amorphous Ta2O5, reaction Ta-O + NH3 → Ta-NH2 + H-O of one molecule with one Ta-O bond, at one 2.04 Å bond picked for a low transition state, with the attacked Ta bonded to 6 O, and the leaving O to 2 Ta at an angle of 159° to the bond, with the molecule beside it, before it reacts by r2SCAN+rVV10 (remark: a learned potential made the glass; other bonds change too) => Bader charge of the attacked Ta 2.97 e, Bader charge of the leaving O -1.13 e, Bader charge of the molecule's N -1.33 e, Bader charge of the transferred H 0.47 e